First-principles data

* trigonal Hg3Zn5S5Se3 [#156], under biaxial strain of +2.4% in the (0001) plane: r2SCAN meta-GGA volume 23.7 Å3/atom
* orthorhombic Y2InGaN4 [#38]: HSE06 hybrid DFT (remark: without LO-TO splitting) highest optical phonon frequency at Γ 608 1/cm
* monoclinic Sr2YAgSe4 [#10]: r²SCAN+D3(BJ) average electronic part of the relative permittivity 6.048, directionally averaged long-wavelength refractive index 2.459
* tetragonal KAg2PTe4 [#121]: HSE06 hybrid DFT volume 32.9 Å3/atom
* Hf2WGa3 [R-3m]: PET-OMAD-S (machine-learned potential) modulus of rigidity (Hill average) 80.70 GPa, isotropic Young's modulus in the Voigt–Reuss–Hill (VRH) scheme 204.2 GPa, second-order elastic constant C11 234.3 GPa, second-order elastic constant C12 96.71 GPa, second-order elastic constant C13 94.53 GPa, second-order elastic constant C33 264.2 GPa
* trigonal Mg2CdZn3O6 [#156]: DFT-LDA volume 9.8 Å3/atom
* tetragonal NiPdIn2 [#123]: DFT (PBEsol) B_0 138 GPa
* rhombohedral CaCd2ZnTe4 [#160]: DFT (PBEsol) (remark: doubtful) average electronic part of the relative permittivity 7.639, directionally averaged long-wavelength refractive index 2.764